According to Boltzmann transport at a constant relaxation time (r2SCAN's bands fitted to HSE06's, with spin-orbit coupling), trigonal Sr5Bi2Te2S6 (space group P-3m1) (temperature: 600, bands: hse06, doping: 19) has a thermoelectric power from the band structure alone for 10¹⁹ electrons/cm³ at 600 K of -211 μV K⁻¹, an electron inertial (conductivity) effective mass at 600 K for n = 10¹⁹ cm⁻³ of 0.31 mₑ, a Fermi surface complexity factor at an electron concentration of 10¹⁹ cm⁻³ and 600 K of 0.7, a power factor S²σ at optimal electron doping at 600 K for a relaxation time of 10 fs of 4.3 μW/(cm K²), a doping-optimised n-type power factor along the most favourable axis at 600 K for a 10 fs scattering time of 6.4 μW/(cm K²) and a ratio of the maximum n-type power factor along the best axis to the worst-axis power factor at the same carrier concentration and 600 K of 1000.
At the an optimally tuned hybrid (PBE-based, with a spin-orbit correction) level, monoclinic Cd3PI3 (space group Pm) shows a min. direct gap minus Eg (optimally tuned hybrid DFT) of 0.00 eV.
According to r2SCAN+U, monoclinic Cu2VO5 (space group P21/c) has a total magnetic moment per atom of 0.0 μB/atom.
At the r2SCAN level, monoclinic ordered CdSnAs0.5P1.5 (space group C2) shows a max. principal κL (300 K, BTE, r2SCAN) of 13.07 W m⁻¹ K⁻¹.
According to HSE06, HfZr3O8 (space group P1) has a computed Eg (direct) of 5.75 eV.
At the r2SCAN level, cubic Hf3N4 (space group I-43d) shows a κL along a at 300 K (BTE, r2SCAN) of 6.76 W m⁻¹ K⁻¹, a lattice contribution to the thermal conductivity along b at 300 K (Boltzmann transport, r2SCAN meta-GGA) of 6.76 W m⁻¹ K⁻¹, a lattice thermal conductivity along [001] at 300 K obtained by solving the BTE with r2SCAN force constants of 6.76 W m⁻¹ K⁻¹, a Λ at κ_cum/κL = 0.5 (r2SCAN phonon BTE, 300 K) of 11.9 nm, an isotropic average of the lattice thermal conductivity tensor at 300 K without isotopic disorder (phonon Boltzmann equation, r2SCAN meta-GGA) of 7.26 W m⁻¹ K⁻¹ and a four-phonon contribution to the total scattering rate of heat-carrying phonons at 300 K (BTE, r2SCAN) of 5.0 %.
According to r2SCAN+rVV10, the (0001) surface of Al2Se3 (space group R-3m) has an E_surf of 0.1 J/m².
According to r2SCAN, the (101) surface of Pt2Ge (space group I4/mmm) has a vacuum work function of 5.1 eV.
At the r2SCAN level, monoclinic Ti3W (space group P21/m) shows a mean atomic volume of 17 Å3/atom.
According to PBEsol, tetragonal CsLiZnS2 (space group I-4m2) (temperature: 300, grain: 50) has a largest eigenvalue of the κl tensor at 300 K (Peierls–Boltzmann equation, DFT-PBEsol) of 2.88 W m⁻¹ K⁻¹, an average κL at 300 K without isotope scattering (PBEsol, phonon BTE) of 2.45 W m⁻¹ K⁻¹, a PBEsol-BTE ratio of four-phonon to total scattering for heat-transporting modes at T = 300 K of 17.0 %, a PBEsol BTE phonon MFP at 50% thermal conductivity accumulation at 300 K of 14.7 nm, a κL along a at 300 K (PBEsol, phonon BTE) of 2.88 W m⁻¹ K⁻¹ and a κph,b (300 K, PBEsol BTE) of 2.88 W m⁻¹ K⁻¹.
According to r2SCAN, tetragonal Hf2TiO6 (space group P42/mnm) has a ρ_calc of 7.83 g cm⁻³, an energy relative to competing phases of 53 meV atom⁻¹ and a cohesive energy of 7.44 eV atom⁻¹.
At the r2SCAN+rVV10 level, monoclinic BaZr(AsO4)2 (space group C2/m) shows a total magnetic moment per atom of 0.0 μB/atom.
At the r2SCAN level, Sc2Ni3B6 (space group Cmmm) shows a shear modulus G of 149 GPa and a Young's modulus of 363 GPa.
At the r2SCAN+rVV10 level, orthorhombic La3AlTe6 (space group Cmc21) shows a total magnetic moment per atom of 0.0 μB/atom.
At the Boltzmann equation in r2SCAN+U level, orthorhombic MnFeGaO4 (space group Imma) shows a relative contribution of phonon coherences to the lattice thermal conductivity at 300 K (BTE, r2SCAN+U) of 2.89 % and a mean fractional linewidth ⟨Γ/ω⟩ at T = 300 K from the r2SCAN+U phonon Boltzmann equation of 2.03 %.
According to G₀W₀@r2SCAN (with r2SCAN's spin-orbit coupling added), AgGaTe2 (space group I-42d) has a computed energy of the minimum direct gap above Eg in G₀W₀ with SO coupling of 0.00 eV.
According to optB86b-vdW, rhombohedral Ge2Te3 (space group R-3m) has a ρ_calc of 6.47 g cm⁻³, an energy relative to competing phases of 46 meV atom⁻¹ and a density of states at the Fermi level of 0.60 per eV per atom.
At the r2SCAN level, the tetragonal PbPr2Se4 (100) surface (space group I-42d) (remark: 4f levels left out) shows an ionisation energy of 5.1 eV.
According to r2SCAN+U, orthorhombic MnVO4 (space group Cmcm) (temperature: 300) has a r2SCAN+U BTE 4ph share of heat-carrying phonon scattering at T = 300 K of 4.1 % and a phonon mean free path at 50% cumulative lattice thermal conductivity at 300 K (BTE, r2SCAN+U) of 16.5 nm.
At the r2SCAN level, the rhombohedral Li2SrZn2Si2 (10-11) surface (space group R-3m) shows an E_surf of 0.5 J/m².
At the r2SCAN+rVV10 level, tetragonal AgMg2AlTe4 (space group I-4) shows a total magnetic moment per atom of 0.0 μB/atom.
According to r2SCAN, tetragonal FeSn4 (space group P4/mmm) has a redness minus yellowness (a* − b*) of 1.0.
At the r2SCAN level, tetragonal CuHgS2 (space group I-42d) shows a total magnetic moment per atom of 0.0 μB/atom.
According to r2SCAN, the (021) surface of orthorhombic Fe3B (space group Pnma) has an E_surf of 2.7 J/m².
At the r2SCAN+rVV10 level, triclinic KSbSe2 (space group P-1) shows a formation energy of -0.8 eV atom⁻¹.
According to r2SCAN with the gap of HSE06, with independent particles, orthorhombic CuCrSnS4 (space group Imma) has a thin-film extinction coefficient (k) at λ = 248 nm of 1.41 and a refractive index n of the film at 248 nm of 2.68.
At the HSE06 level, CdZn2O3 (space group Imm2) shows a computed Eg (direct) of 1.71 eV and a bandgap calculated with spin–orbit coupling (SOC) of 1.70 eV.
At the r2SCAN level, trigonal ordered CuGa0.5Al0.5O2 (space group P-3m1) shows a shear modulus G of 76 GPa and a Young's modulus of 200 GPa.
At the Boltzmann equation in r2SCAN level, rhombohedral Sc2GeTe (space group R-3m) (remark: without scattering by electrons; metallic, and in good metals electrons carry most of the heat; the lattice part leaves out scattering by electrons, so may be too high) shows a Wiedemann–Franz estimate of the electron thermal conductivity in PBEsol at 300 K of 37.00 W m⁻¹ K⁻¹, a κL anisotropy (max/min) at 300 K from the r²SCAN phonon BTE of 1.01, a minimum principal component of κph(300 K) from the BTE at the r²SCAN level of 8.98 W m⁻¹ K⁻¹ and a r²SCAN-calculated mean κph at 300 K of 9.05 W m⁻¹ K⁻¹.
According to the Boltzmann equation for a metal (on r2SCAN's electron-phonon coupling, with PBEsol's spin-orbit correction), HfTaC2 (space group R-3m) has a conduction-electron mean free path at 300 K calculated with r2SCAN plus any correction for spin-orbit interaction of 6.2 nm, an electron-phonon resistivity ρe-ph at T = 300 K of 17.17 micro-ohm cm, a r2SCAN resistivity of a square wire of width 8 nm at 300 K, including any spin-orbit correction of 30.4 micro-ohm cm, a τ_Drude (300 K, r2SCAN, SOC-corrected where applicable) of 7.0 fs, a ρ_max/ρ_min over directions (r2SCAN, SOC-corrected where applicable) of 1.12 and a lowest principal value of ρe-ph at 300 K from r2SCAN with any correction for spin-orbit interaction of 15.98 micro-ohm cm.
According to r2SCAN, hexagonal Ni4SnAs3 (space group P-6m2) has a mean atomic volume of 15 Å3/atom.
At the r2SCAN level, CoGa2Al6 (space group P-1) shows a shear modulus G of 25 GPa and a Young's modulus of 69 GPa.